## NbCl4 (C2/m)
r2SCAN+rVV10 results
Nb a-axis RMS displacement at 298 K: 0.125 Å
√⟨u_b²⟩ of Nb at 298 K: 0.100 Å
rms displacement of Nb along c at 298 K: 0.137 Å
Cl a-axis RMS displacement at 298 K: 0.155 Å
√⟨u_b²⟩ of Cl at 298 K: 0.129 Å
rms displacement of Cl along c at 298 K: 0.157 Å

## CuScSe2 (C2/m)
r2SCAN results
Se a-axis RMS displacement at 298 K: 0.087 Å
√⟨u_b²⟩ of Se at 298 K: 0.090 Å
rms displacement of Se along c at 298 K: 0.090 Å

## MgCdTe2 (Pmn2_1)
r2SCAN+rVV10 results
Mg a-axis RMS displacement at 298 K: 0.153 Å
√⟨u_b²⟩ of Mg at 298 K: 0.154 Å
rms displacement of Mg along c at 298 K: 0.152 Å
Cd a-axis RMS displacement at 298 K: 0.162 Å
√⟨u_b²⟩ of Cd at 298 K: 0.166 Å
rms displacement of Cd along c at 298 K: 0.163 Å

## Cu3AsSeS3 (Cm)
r2SCAN results
Se a-axis RMS displacement at 298 K: 0.092 Å
√⟨u_b²⟩ of Se at 298 K: 0.103 Å
rms displacement of Se along c at 298 K: 0.100 Å
S a-axis RMS displacement at 298 K: 0.096 Å
√⟨u_b²⟩ of S at 298 K: 0.098 Å
rms displacement of S along c at 298 K: 0.098 Å

## 6H-perovskite Ba3LuRu2O9
r2SCAN results
rms displacement of Ba along c at 298 K: 0.095 Å
rms displacement of Ba perpendicular to c at 298 K: 0.084 Å
rms displacement of Lu along c at 298 K: 0.057 Å
rms displacement of Lu perpendicular to c at 298 K: 0.060 Å
rms displacement of Ru along c at 298 K: 0.055 Å
rms displacement of Ru perpendicular to c at 298 K: 0.057 Å

## SmSF (P4/nmm)
r2SCAN results
rms displacement of Sm along c at 298 K: 0.074 Å
rms displacement of Sm perpendicular to c at 298 K: 0.067 Å
rms displacement of S along c at 298 K: 0.077 Å
rms displacement of S perpendicular to c at 298 K: 0.074 Å
rms displacement of F along c at 298 K: 0.084 Å
rms displacement of F perpendicular to c at 298 K: 0.090 Å

## Ag2MgSnS4 (P-42m)
r2SCAN results
rms displacement of Ag along c at 298 K: 0.169 Å
rms displacement of Ag perpendicular to c at 298 K: 0.201 Å
rms displacement of Mg along c at 298 K: 0.140 Å
rms displacement of Mg perpendicular to c at 298 K: 0.124 Å
rms displacement of Sn along c at 298 K: 0.111 Å
rms displacement of Sn perpendicular to c at 298 K: 0.109 Å

## Ca3Cr3N5 (P-1)
r2SCAN results
Ca a-axis RMS displacement at 298 K: 0.099 Å
√⟨u_b²⟩ of Ca at 298 K: 0.098 Å
rms displacement of Ca along c at 298 K: 0.085 Å
Cr a-axis RMS displacement at 298 K: 0.068 Å
√⟨u_b²⟩ of Cr at 298 K: 0.079 Å
rms displacement of Cr along c at 298 K: 0.071 Å

## cupric hydrogen phosphate (CuHPO4) (R-3)
r2SCAN results
rms displacement of Cu along c at 298 K: 0.084 Å
rms displacement of Cu perpendicular to c at 298 K: 0.089 Å
rms displacement of H along c at 298 K: 0.179 Å
rms displacement of H perpendicular to c at 298 K: 0.160 Å
rms displacement of P along c at 298 K: 0.079 Å
rms displacement of P perpendicular to c at 298 K: 0.078 Å

## Mg8B5N10I (Imma)
r2SCAN results
N a-axis RMS displacement at 298 K: 0.082 Å
√⟨u_b²⟩ of N at 298 K: 0.100 Å
rms displacement of N along c at 298 K: 0.096 Å
I a-axis RMS displacement at 298 K: 0.095 Å
√⟨u_b²⟩ of I at 298 K: 0.162 Å
rms displacement of I along c at 298 K: 0.164 Å

## PtSnSe4 (C2/m)
r2SCAN+rVV10 results
Pt a-axis RMS displacement at 298 K: 0.087 Å
√⟨u_b²⟩ of Pt at 298 K: 0.065 Å
rms displacement of Pt along c at 298 K: 0.068 Å
Sn a-axis RMS displacement at 298 K: 0.121 Å
√⟨u_b²⟩ of Sn at 298 K: 0.079 Å
rms displacement of Sn along c at 298 K: 0.078 Å

## KCu4S3 (P4/mmm)
r2SCAN results
rms displacement of K along c at 298 K: 0.143 Å
rms displacement of K perpendicular to c at 298 K: 0.140 Å
rms displacement of Cu along c at 298 K: 0.165 Å
rms displacement of Cu perpendicular to c at 298 K: 0.141 Å
rms displacement of S along c at 298 K: 0.112 Å
rms displacement of S perpendicular to c at 298 K: 0.107 Å

## huntite-type erbium aluminium borate
r2SCAN results
rms displacement of O along c at 298 K: 0.079 Å
rms displacement of O perpendicular to c at 298 K: 0.067 Å

## Li2NiW2O8 (P-1)
r2SCAN+U results
Li a-axis RMS displacement at 298 K: 0.114 Å
√⟨u_b²⟩ of Li at 298 K: 0.115 Å
rms displacement of Li along c at 298 K: 0.110 Å
Ni a-axis RMS displacement at 298 K: 0.069 Å
√⟨u_b²⟩ of Ni at 298 K: 0.071 Å
rms displacement of Ni along c at 298 K: 0.072 Å

## Ba2Ag2HfSe5 (C2/m)
r2SCAN+rVV10 results
Hf a-axis RMS displacement at 298 K: 0.104 Å
√⟨u_b²⟩ of Hf at 298 K: 0.099 Å
rms displacement of Hf along c at 298 K: 0.097 Å
Se a-axis RMS displacement at 298 K: 0.120 Å
√⟨u_b²⟩ of Se at 298 K: 0.098 Å
rms displacement of Se along c at 298 K: 0.111 Å

## NbO(PO4) (P4/n)
r2SCAN results
rms displacement of Nb along c at 298 K: 0.060 Å
rms displacement of Nb perpendicular to c at 298 K: 0.059 Å
rms displacement of P along c at 298 K: 0.074 Å
rms displacement of P perpendicular to c at 298 K: 0.060 Å
rms displacement of O along c at 298 K: 0.092 Å
rms displacement of O perpendicular to c at 298 K: 0.094 Å

## Pb2Cu(BO3)2 (P2_1/c)
r2SCAN results
B a-axis RMS displacement at 298 K: 0.095 Å
√⟨u_b²⟩ of B at 298 K: 0.088 Å
rms displacement of B along c at 298 K: 0.093 Å
O a-axis RMS displacement at 298 K: 0.106 Å
√⟨u_b²⟩ of O at 298 K: 0.098 Å
rms displacement of O along c at 298 K: 0.121 Å

## Sr3MgGeN4 (Pnna)
r2SCAN results
Ge a-axis RMS displacement at 298 K: 0.066 Å
√⟨u_b²⟩ of Ge at 298 K: 0.065 Å
rms displacement of Ge along c at 298 K: 0.073 Å
N a-axis RMS displacement at 298 K: 0.090 Å
√⟨u_b²⟩ of N at 298 K: 0.079 Å
rms displacement of N along c at 298 K: 0.095 Å

## Ni2GeSi (P21/m)
r2SCAN results
Si a-axis RMS displacement at 298 K: 0.071 Å
√⟨u_b²⟩ of Si at 298 K: 0.072 Å
rms displacement of Si along c at 298 K: 0.074 Å

## Sr2ZnBiAs (Cmc2_1)
r2SCAN+rVV10 results
Sr a-axis RMS displacement at 298 K: 0.108 Å
√⟨u_b²⟩ of Sr at 298 K: 0.107 Å
rms displacement of Sr along c at 298 K: 0.121 Å
Zn a-axis RMS displacement at 298 K: 0.104 Å
√⟨u_b²⟩ of Zn at 298 K: 0.142 Å
rms displacement of Zn along c at 298 K: 0.125 Å

## Ca6Cu2Sn7 (C2/m)
r2SCAN results
Sn a-axis RMS displacement at 298 K: 0.103 Å
√⟨u_b²⟩ of Sn at 298 K: 0.105 Å
rms displacement of Sn along c at 298 K: 0.099 Å

## Mg3SeS2 (Immm)
r2SCAN results
S a-axis RMS displacement at 298 K: 0.082 Å
√⟨u_b²⟩ of S at 298 K: 0.085 Å
rms displacement of S along c at 298 K: 0.082 Å

## BiAlIrO6 (P-31c)
r2SCAN results
rms displacement of Bi along c at 298 K: 0.078 Å
rms displacement of Bi perpendicular to c at 298 K: 0.079 Å
rms displacement of Al along c at 298 K: 0.080 Å
rms displacement of Al perpendicular to c at 298 K: 0.063 Å
rms displacement of Ir along c at 298 K: 0.070 Å
rms displacement of Ir perpendicular to c at 298 K: 0.052 Å

## CaMg2Al2N4 (Cm)
r2SCAN results
Al a-axis RMS displacement at 298 K: 0.061 Å
√⟨u_b²⟩ of Al at 298 K: 0.061 Å
rms displacement of Al along c at 298 K: 0.059 Å
N a-axis RMS displacement at 298 K: 0.074 Å
√⟨u_b²⟩ of N at 298 K: 0.066 Å
rms displacement of N along c at 298 K: 0.069 Å